- body-centered tetragonal In(101)/cubic SrTiO3(100): r2SCAN+rVV10 (remark: this method failed a lab check: work of separation) work of separation 0.682 J m-2
- cubic SrO(100)/tetragonal SnO2(100): r2SCAN+rVV10 work of separation 0.560 J m-2, shortest distance across the interface 2.61 angstrom, interface dipole potential -1.91 eV
- P63/mmc BN(0001) on P63mc CdSe(0001)A: r2SCAN+rVV10 work of separation 0.148 J m-2, shortest distance across the interface 3.30 angstrom, interface dipole potential -0.169 eV
- Cmcm Pd3Te2(110) on R3m MoS2(0001): r2SCAN+rVV10 (remark: this method failed a lab check: work of separation) work of separation 0.424 J m-2
- I41/amd HfSiO4(101) on P21/m HfS3(001): r2SCAN+rVV10 work of separation 0.467 J m-2, shortest distance across the interface 2.90 angstrom, interface dipole potential 0.717 eV
- K(110) deposited on Zr-terminated 211 MAX-structured Zr2SnC(0001): r2SCAN+rVV10 work of separation 0.990 J m-2, effective work of adhesion min(W_sep, 2γ_metal) 0.265 J m-2, contact angle θ 0 degrees, vertical distance across the interface 3.47 angstrom
- rhombohedral KLaO2(10-14)/rhombohedral RbNdO2(10-14): r2SCAN+rVV10 work of separation 1.32 J m-2, shortest distance across the interface 2.44 angstrom, interface dipole potential 0.0203 eV
- Pa-3 ZnSe2(100) on P4mm BaTiO3(100): r2SCAN+rVV10 work of separation 0.481 J m-2, shortest distance across the interface 2.75 angstrom, interface dipole potential -0.228 eV
- P42/mnm RuO2(100) on P42/mnm ZnSb2O6(100): r2SCAN+rVV10 (remark: this method failed a lab check: work of separation) work of separation 3.21 J m-2
- trigonal MgI2(0001)/rhombohedral InSe(0001): r2SCAN+rVV10 work of separation 0.228 J m-2, shortest distance across the interface 4.04 angstrom, interface dipole potential -0.181 eV
- tetragonal ZrS(001)/cubic RuAl(110): r2SCAN+rVV10 work of separation 1.93 J m-2, shortest distance across the interface 2.25 angstrom, contact potential difference -1.48 eV
- hexagonal Si3N4(10-10)/tetragonal ZnF2(100): r2SCAN+rVV10 work of separation 1.51 J m-2, shortest distance across the interface 1.61 angstrom, interface dipole potential -1.63 eV
- Fm-3m PtIn2(111) on Pm-3m ZrRu(111): r2SCAN+rVV10 work of separation 4.25 J m-2, shortest distance across the interface 2.73 angstrom, contact potential difference 0.0669 eV
- orthorhombic La2TiO5(001)/orthorhombic MoO3(100): r2SCAN+rVV10 work of separation 0.429 J m-2, shortest distance across the interface 2.49 angstrom, interface dipole potential -1.39 eV
- Pm-3m BaNbO3(100) on Im-3m V(100): r2SCAN+rVV10 work of separation 4.63 J m-2, shortest distance across the interface 1.94 angstrom, contact potential difference -1.13 eV
- cubic ZnS(110)/orthorhombic Al4CO4(110): r2SCAN+rVV10 work of separation 0.751 J m-2, shortest distance across the interface 1.94 angstrom, interface dipole potential -0.151 eV
- hexagonal Hf2S(0001)/rock-salt MgO(100): r2SCAN+rVV10 (remark: this method failed a lab check: work of separation) work of separation 1.28 J m-2
- Fm-3m RbBr(110) on P-1 Ca2V2O7(101), fit 2: r2SCAN+rVV10 work of separation 0.568 J m-2, shortest distance across the interface 2.69 angstrom, interface dipole potential 0.149 eV
- Fm-3m BaTe(100) on Pnma Sr2Si(100): r2SCAN+rVV10 work of separation 0.726 J m-2, shortest distance across the interface 3.17 angstrom, interface dipole potential 0.432 eV
- orthorhombic Ru4Si3(001)/hexagonal AlN(11-20), lattice match 2: r2SCAN+rVV10 (remark: this method failed a lab check: work of separation) work of separation 2.20 J m-2
- Re(0001) on TiN(110) (rock salt structure): r2SCAN+rVV10 work of separation 4.03 J m-2, effective work of adhesion min(W_sep, 2γ_metal) 4.03 J m-2, contact angle θ 75.2 degrees, vertical distance across the interface 2.03 angstrom
- orthorhombic InGaN2(100) [wurtzite (11-20)]/hexagonal InN(10-10): r2SCAN+rVV10 work of separation 1.68 J m-2, shortest distance across the interface 2.16 angstrom, interface dipole potential -0.297 eV
- cubic BaF2(111)/trigonal Ag2BaS2(0001): r2SCAN+rVV10 work of separation 0.663 J m-2, shortest distance across the interface 2.39 angstrom, interface dipole potential -0.310 eV
- trigonal Sc2C(0001)/hexagonal TaS2(0001): r2SCAN+rVV10 work of separation 4.40 J m-2, shortest distance across the interface 2.68 angstrom, contact potential difference -1.89 eV